Computed values

self-diffusion in bulk Cu / r2SCAN meta-GGA (remark: this method missed its lab check) / migration barrier of the Cu vacancy 0.80 eV / migration barrier of the Cu self-interstitial 0.13 eV